DFT results

KMg2RhSb3O11(OH) in P-1 was studied in r2SCAN meta-GGA, where its net moment equals 0.00 μB per atom. Within r2SCAN+rVV10, scandium oxyhydroxide in I4/m is found to have a net moment of 0.00 μB per atom. low quartz (silica) was studied in r2SCAN meta-GGA, where its net moment equals 0.00 μB per atom. Within r2SCAN meta-GGA, gadolinium arsenate in P4/nbm is found to have a net moment of 0.00 μB per atom. TiNbCuZnGa4 in P4/mmm was studied in r2SCAN meta-GGA, where its net moment equals 0.00 μB per atom. Within r2SCAN+rVV10, GeSi8 in P2_1/m is found to have a net moment of 0.00 μB per atom. Within DFT (PBEsol), RbAg2Se2 in P4/mmm is found to have a net moment of 0.00 μB per atom. Within r2SCAN meta-GGA, Y4Ga2SiSb in Cmcm (remark: the magnetic order is undecided) is found to have a net moment of 0.08 μB per atom. Within r2SCAN meta-GGA, CuZnAl in F-43m is found to have a net moment of 0.00 μB per atom. Within r2SCAN meta-GGA, Ca2Cu6P5 in I4/mmm is found to have a net moment of 0.00 μB per atom. Within r2SCAN meta-GGA, PtCuAu6 in Fm-3m is found to have a net moment of 0.00 μB per atom. Within r2SCAN+rVV10, Sr2IrAl in R3m is found to have a net moment of 0.00 μB per atom. Within r2SCAN meta-GGA, MnZn15Ge16SbAs24P7 in P1 is found to have a net moment of 0.00 μB per atom. AuTaO3 in C2/m was studied in r2SCAN meta-GGA, where its net moment equals 0.00 μB per atom. CaYGe3 in Pmmn was studied in r2SCAN meta-GGA, where its net moment equals 0.00 μB per atom. HgMnGe2Te2O12 in P-3 was studied in r2SCAN+U, where its net moment equals 0.00 μB per atom. Zn8Co15ScS32 in R-3m was studied in r2SCAN meta-GGA, where its net moment equals 0.00 μB per atom. Within r2SCAN meta-GGA, LiSc3O4 in I4/mmm is found to have a net moment of 0.00 μB per atom. Within r2SCAN meta-GGA, Ti7B12Sb2 in P-6m2 is found to have a net moment of 0.00 μB per atom. Within r2SCAN+rVV10, carbon subsulfide in Cmce is found to have a net moment of 0.00 μB per atom. CsCl-type HfRu was studied in r2SCAN meta-GGA, where its net moment equals 0.00 μB per atom. Within r2SCAN+rVV10, Rh4GeSbAs2 in Pm is found to have a net moment of 0.00 μB per atom. Within r2SCAN+D4, Cd(OH)F in R3m is found to have a net moment of 0.00 μB per atom. UPt7Hg2 in C2/m was studied in r2SCAN meta-GGA, where its net moment equals 0.00 μB per atom. CrZr6Cl12 in R-3 was studied in r2SCAN+rVV10, where its net moment equals 0.00 μB per atom. Ti2BP in P6_3/mmc was studied in r2SCAN meta-GGA, where its net moment equals 0.00 μB per atom. Within r2SCAN meta-GGA, Be3AsN in R3c is found to have a net moment of 0.00 μB per atom. Within r2SCAN meta-GGA, K3BaTcSb3F24 in Pmm2 (remark: the magnetic order is undecided) is found to have a net moment of 0.09 μB per atom. Ti7Ta2Sn2C6As2 in R-3m was studied in r2SCAN meta-GGA, where its net moment equals 0.00 μB per atom. Within r2SCAN+rVV10, CsSc5Al2Hf2N10 in P-3m1 is found to have a net moment of 0.00 μB per atom. Within r2SCAN+rVV10, K2MgCl4 in Fd-3m is found to have a net moment of 0.00 μB per atom. Ta3CuGe2C in Fd-3m was studied in r2SCAN meta-GGA, where its net moment equals 0.00 μB per atom.